formula; space group; case; functional; E_surf of the energetically most favourable (101) termination [J m⁻²]; work function of the most stable (101) termination [eV]
ZrNi4P2; #136; face: (1 0 1); r²SCAN; 1.97; 4.61